First-principles data

At the DFT (r2SCAN) level, an O atom (bonded to 1 Ga and 2 Zn; to 1 In, 1 Ga and 1 Zn without the defect; 3.14 Å from the defect) at interstitial H (charge -1; as a hydroxyl; nearest metals Zn at 2.4 Å, Zn at 2.5 Å, Zn at 2.6 Å, In at 3.1 Å and Ga at 3.3 Å) in amorphous InGaZnO4 of low density (5.24 g/cm³) (remark: not checked against measurements; a learned potential made the glass; metals trap two of the electrons, and in HSE06 such forms are almost never as stable as charge +1; includes a lasting rearrangement of the glass; without the cell's charged background, about 0.2 eV higher per unit of positive charge; with the core hole its sign may differ) shows an O 1s binding energy shift without final-state effects, relative to the O average in the defect-free film of -0.79 eV and an initial-state oxygen 1s core-electron binding energy minus that of the same atom without the defect of -0.25 eV.

At the rev-vdW-DF2 level, SiClN(C(CH3)(NCH3))(CH3) adsorbed on Ni/Si-terminated NiSi(010) (axes b < a < c) (remark: this method missed its lab check; some starts fell apart, so it may be short-lived) shows an E_form relative to CH4, NH3, SiH4, HCl and H2 gases of 0.92 eV.

At the r2SCAN+rVV10 level, the reaction MoF6 → MoF5* + F* (dissociative adsorption) on bare α-Al2O3(0001) (1.37 nm² cell) (remark: the path was followed in a higher electronic state; the saddle covers only part of the step; the saddle may be that of another motion; the surface has already gained unpaired spins) shows a zero-point energy correction to the activation energy from the adsorbed state of 0.03 eV.

At the transition-state theory on rev-vdW-DF2//r2SCAN+rVV10 level, the reaction MoCl5 → MoCl4* + Cl* at a full inhibitor layer of 3-hexyne (bound by hexyne + H* → C6H11*; 2.5 per nm²) on amorphous HfO2 with 6.7 OH per nm² (1.19 nm² cell, gas at 10 Pa) (remark: not checked against measurements; an unconfirmed saddle; in the adsorbed product the ligand only bridges to the surface; includes a rearrangement of the surface; one patch of a glass that a learned potential made; the adsorbed precursor is ionized, so this holds only at about one per cell; the product can fall back, so it assumes a further step that takes 1 s; with estimated vibrations) shows a log10 of the net rate per site in s⁻¹ at 250 °C, ignoring competing reactions of -5.5, a log10 of the net rate per site in s⁻¹ at 400 °C, ignoring competing reactions of -5.7 and a log10 of the net rate per site in s⁻¹ at 550 °C, ignoring competing reactions of -7.1.

According to r2SCAN+rVV10//rev-vdW-DF2, the reaction TiCl4* + SiI3* → TiCl3* + SiClI3* on Si-terminated C49-TiSi2(021) (axes a < c < b) (remark: this method puts whole depositions too far uphill; the surface itself rearranges; an adsorbate has partly split) has a ΔE_rxn (species adsorbed separately) of -0.11 eV.

According to transition-state theory on optB88-vdW//r2SCAN+rVV10, the reaction BuCHCH2 → C6H11* + H* (by C-H scission, with the H going to the surface's N; BuCHCH2 = 1-hexene) on bare (100) face of TiN (at a gas pressure of 10 Pa, in a 1.16 nm² simulation cell) (remark: r2SCAN+rVV10 missed its lab check on sticking probabilities; crowded by its periodic images; with estimated vibrations) has a log10 of the first-order rate constant for reaction of the adsorbed species, in s⁻¹, at 250 °C of 2.7.

According to rev-vdW-DF2 on r2SCAN+rVV10 geometries, one Ta atom on a free-standing 1H-WS2 sheet with an isolated W vacancy (remark: the same calculation in r2SCAN+rVV10 missed its lab check) has an E_ads at the most favorable site, referenced to the isolated atom, positive for binding of 15.23 eV and an energy at the most stable site relative to an adatom on the pristine sheet of -12.99 eV.

At the rev-vdW-DF2 level, the reaction MoO(NH3)Cl3* → MoO(NH2)Cl3* + H* on Mo/N-terminated β-Mo2N(001) (remark: this method puts whole depositions too far uphill) shows a ΔE_rxn (species adsorbed separately) of -0.16 eV.

At the LAK on r2SCAN geometries level, an H atom (neighbours Zn at 1.72 Å (which has 4 O), Zn at 1.76 Å (4 O); nearest O at 2.52 and 2.59 Å) at interstitial H (charge -1; as H on metal; nearest metals Zn at 1.7 Å, Zn at 1.8 Å, Ga at 2.5 Å, Zn at 3.1 Å and Ga at 3.3 Å) in amorphous gallium-zinc oxide (1:1 Ga:Zn) (remark: such values missed their lab check, which had only other elements; a learned potential made the glass; usually not the lowest form at this charge; the sign means little, as η is near 1) shows a nuclear quadrupole coupling constant C_Q of ²H of 0.041 MHz and a quadrupolar asymmetry of 0.95.

At the hybrid DFT (HSE06) level, F substituting for N in a TiN(001)/monoclinic HfO2(010)/TiN(001) stack (in the interfacial atomic layer of the electrode at interface 1, 5 Ti nearest neighbours, areal density 9.4×10¹³ cm⁻²) (remark: one site in one model; only its sign was checked against measurements) shows a shift in electron barrier height (positive if the EWF increases) of -0.13 eV.

According to ωB97M-V//ωB97X-D3(BJ), the gas-phase silylation reaction Al(CH3)2Cl + SiH4 → Al(SiH3)(CH3)2 + HCl has an Eckart κ(T) for the highest transition state at T = 100 °C of 0.96, an Eckart κ(T) for the highest transition state at T = 200 °C of 0.96, an Eckart κ(T) for the highest transition state at T = 300 °C of 0.96 and an Eckart κ(T) for the highest transition state at T = 400 °C of 0.96.

At the DD-PBE0 on HSE06 geometries level, the vacancy–vacancy complex (V(O)–V(O)) in ordered Hf0.5Zr0.5O2 (Pc, monoclinic) (polar orthorhombic phase, Hf and Zr in alternate (001) planes, charge +1, spin 1/2, on the O site with 1 Hf and 2 Zr at a mean 2.11 Å and the O site with 2 Hf and 2 Zr at a mean 2.19 Å, about C1 symmetry, nucleus: Zr with 5 O at 2.03 to 2.29 Å, 3.93 Å from the atom with the most spin) shows a quadrupolar coupling constant of ⁹¹Zr of -34.8 MHz and a ∫(ρ↑ − ρ↓) dV over the atom's Voronoi cell of 0.154 electrons.

At the hybrid DFT (HSE06) level, a vacancy of Si in HfSiO4 (I41/amd) (charge 0, spin 1, about C1 symmetry, nucleus: Hf with 8 O at 1.97 to 2.36 Å, 4.19 Å from the atom with the most spin) (remark: a lower, rearranged state exists; the state is in doubt) shows a ∫(ρ↑ − ρ↓) dV over the atom's Voronoi cell of 0.003 electrons, a l = 1 component of the spin population in the atom's PAW sphere of 0.001 electrons and an atomic d spin population ρ_d (PAW sphere) of 0.003 electrons.

According to DFT (PBEsol), interstitial F at the ⟨100⟩ edge dislocation in Mo (Im-3m) (Burgers vector ⟨100⟩, line along ⟨011⟩, glide plane (011), one defect per 8.9 Å of line) has a nearest-neighbor distance of F in the bulk of 2.02 angstrom and a net charge on the fluorine atom from Löwdin population analysis, in the bulk of -0.32 e.

At the LAK on r2SCAN geometries level, an O atom (bonded to 2 Ga and 1 Zn; 3.21 Å from the defect) at an O vacancy holding one H (charge -1; as H on metal; the missing O was bonded to 2 Ga and 1 Zn; nearest metals Ga at 1.7 Å, Zn at 1.8 Å, Ga at 2.5 Å, Zn at 3.1 Å and Zn at 3.3 Å) in amorphous gallium-zinc oxide (1:5 Ga:Zn) (remark: such values missed their lab check; a learned potential made the glass; metals trap two of the electrons, and in HSE06 such forms are almost never as stable as charge +1) shows a ¹⁷O C_Q of 5.04 MHz.

At the HSE06 ΔSCF on r2SCAN+rVV10 geometries level, a Si atom (in ClH2Si; bonded to 2 H and Cl, and to Si of the surface) of the adsorbed product of the step Si-H* + SiH2Cl2 → Si-SiH2Cl* + HCl on H-terminated Si0.5Ge0.5(100)-(2×1) (one H per dimer atom) (surface concentration Γ = 0.82 nm⁻²) (remark: its lab check passed, but had no case like this; one random arrangement of the alloy; the product may have lower forms) shows an E_B(Si 2p3/2) (adsorbate-free surface E_vac = 0, calibrated to one experimental line) of 105.60 eV and a ΔE_B(Si 2p3/2) relative to the substrate line of 1.60 eV.